Simulation summary

compound, system, method, remark, short lattice constant of the pseudocubic cell [Å], median of the three pseudocubic lattice parameters [Å], longest cell edge in the pseudocubic setting [Å]
HfO₂:La (6.25 cat%) in the monoclinic P21/c phase with compensating V_O on 1.56% of sites, "in-plane lattice fixed to the polar phase's (001) plane at 0% biaxial strain, most stable orientation of this phase, one Hf₃₀La₂O₆₃ special quasirandom structure", DFT (PBEsol), not checked against measurements, 5.044, 5.259, 5.279